Computed values

CsSiTe₃ [Cc, No. 9], neutral Cs vacancy (V_Cs) (17-fold site), 40-atom cell, from the pure elements
functional: MS-PBEl
remark: doubtful: it includes the strain energy of another functional's geometry
defect formation energy: 2.84 eV

Hf₃Sn₂S₂Se₈ [P3̄m1, No. 164], neutral Se vacancy (V_Se) (site 4 of 4), 45-atom cell, from the pure elements
functional: PET-OMat-S+D3(BJ) (machine-learned potential)
defect formation energy: 3.33 eV

ordered Mg₀.₅Cd₀.₂₅Zn₀.₂₅O [P4/mmm, No. 123], neutral O vacancy (V_O) (next to 1 Cd, 3 Mg and 2 Zn), 32-atom cell, from the pure elements
functional: r²SCAN
defect formation energy: 4.84 eV

CrRu3 [Imm2], neutral Cr vacancy, 36-atom cell, Cr-rich
functional: r²SCAN+rVV10
defect formation energy: 2.17 eV

ordered Ga₃.₅Al₀.₅N₃P [P3m1, No. 156], neutral Al self-interstitial (Alᵢ), 48-atom cell, from the pure elements
functional: SG4
remark: doubtful: it includes the strain energy of another functional's geometry
defect formation energy: 0.70 eV

V₃W [Fm3̄m, No. 225], neutral vanadium vacancy (Vac_V) (next to 4 V and 4 W), 32-atom cell, W-rich
functional: SG4
remark: doubtful: it includes the strain energy of another functional's geometry
defect formation energy: 3.29 eV

Hf₂Se₃ [P3̄1c, No. 163], neutral Hf vacancy (V_Hf) (site 2 of 3), 40-atom cell, Hf-rich
functional: PBEsol
defect formation energy: 0.91 eV

TiNbMo14 [Cmmm], neutral Mo vacancy (site 1 of 6), 32-atom cell, from the pure elements
functional: r²SCAN+D3(BJ)
defect formation energy: 4.09 eV